DFT results

When 2H-MoSe2 (P63/mmc) with C on 2.08% of the Se sites (6.7×10²⁰ cm⁻³) (bulk layered crystal, periodic array of neutral dopants, at the undoped r2SCAN+rVV10 lattice, no spin-orbit coupling) is calculated with LAK on r2SCAN+rVV10 geometries (remark: not checked against measurements), the unfolded valence-band group velocity relative to the undoped host at the one-hole-per-dopant Fermi level is 0.73, the retained spectral weight of the unfolded valence band at the energy corresponding to one hole per dopant is 86 %, the C contribution to the valence band at the one-hole-per-dopant level is 0.9 % and the undoped-host share of the valence band on the replaced atom at the Fermi level for one hole per dopant is 0.5 %.